1. Lu2Se3 (P-3m1): DFT (r2SCAN) static dielectric constant 12.8